DFT results

According to MVS, the cubic CaLaInGa (110) surface [F-43m] (5.3 Å film) has a vacuum work function of 3.20 eV.
At the r2SCAN meta-GGA level, the (100) surface of Sc2In2GaN5 [C2/m] (18.4 Å film) shows a vacuum work function of 5.27 eV.
At the MS-PBEl level, a (110) film of NbWMo (about 8 Å thick ({10-10} on the underlying hexagonal axes), with Al for the outermost W) shows a vacuum work function of 3.85 eV.
According to r2SCAN meta-GGA, the monoclinic W₄Mo₂C₃ (010) surface [Cm] (9.0 Å film) has a vacuum work function of 4.63 eV.
At the r²SCAN+D3(BJ)-ATM+SOC level, the (110) surface of Ru3B [Cmcm] (13.3 Å film) shows a vacuum work function of 4.40 eV.
At the r2SCAN meta-GGA level, the monoclinic CoNiInSb (100) surface [P2₁] (19.4 Å film) shows a vacuum work function of 4.44 eV.
At the GGA-PBEsol level, the (100) surface of Hf2BN [Cmcm] (8.3 Å film) shows a vacuum work function of 3.95 eV.
According to r2SCAN meta-GGA, the tetragonal CaZn₂GaAl (100) surface [I-4m2] (6.1 Å film) has a vacuum work function of 3.79 eV.
According to rev-vdW-DF2, the orthorhombic La₂AlSi (010) surface [Pmc2₁] (6.1 Å film) has a vacuum work function of 3.40 eV.
According to rev-vdW-DF2, the tetragonal VRuAg₂ (100) surface [P4/nmm] (8.8 Å film) has a vacuum work function of 4.49 eV.
At the GGA-PBEsol level, the monoclinic FePd₂Ni₆ (010) surface [C2/m] (5.3 Å film) shows a vacuum work function of 4.90 eV.
According to GGA-PBEsol, the rhombohedral ordered PbSnS₁.₅Se₀.₅ (10-10) surface [R-3m] (6.0 Å film) has a vacuum work function of 4.32 eV.
According to r2SCAN meta-GGA, a slab model of the (100) surface of Nb₂Se (about 14 Å thick, with Ta for the outermost Nb) has a vacuum work function of 3.98 eV.
At the GGA-PBEsol level, the hexagonal Cu₁₁Al (10-10) surface [P-62m] (7.6 Å film) shows a vacuum work function of 4.54 eV.
According to WC, the (10-10) surface of CoPt5 [P-62m] (4.1 Å film) has a vacuum work function of 5.19 eV.
According to PBEsol+SOC, the tetragonal FePt₃ (100) surface [I4/mmm] (3.9 Å film) has a vacuum work function of 5.32 eV.